We ran DD-PBE0 on HSE06 geometries on Co on C's site in C [Fd-3m] (charge -2, spin 3/2, about Td symmetry, nucleus: C with 4 C at 1.54 to 1.56 Å, 2.95 Å from the atom with the most spin, mean of 12 alike) and found that its isotropic ¹³C hyperfine coupling a is 2.36 MHz, its axial ¹³C hyperfine coupling b (A∥ = a + 2b) is 0.52 MHz and its net spin on the atom (in its Voronoi cell) is 0.010 electrons.
When a Cu atom occupying a Si lattice site in 3C-carborundum (3C polytype, charge -2, spin 1/2, about C1 symmetry, nucleus: C with 3 Si at 1.80 to 1.82 Å and 1 Cu at 2.04 Å, 2.04 Å from the atom with the most spin) is calculated with hybrid DFT (HSE06), the isotropic ¹³C hyperfine coupling a is 8.11 MHz, the axial ¹³C hyperfine coupling b (A∥ = a + 2b) is 4.90 MHz, the net spin on the atom (in its Voronoi cell) is 0.045 electrons, the net s spin on the atom (in its PAW sphere) is 0.002 electrons and the net p spin on the atom (in its PAW sphere) is 0.024 electrons.